With SevenNet-l3i5 (machine-learned potential), we obtain for Cu6Ni5Rh (P2/m) a G_H of 52.60 GPa, a polycrystalline Young's modulus (Hill) of 142.2 GPa, a Poisson's ratio (Voigt–Reuss–Hill average) of 0.351, a longitudinal sound speed in the polycrystalline material of 4.967 km/s, an aggregate shear-wave velocity V_S of 2.377 km/s and an elastic-constant Debye temperature T_D of 352.0 K.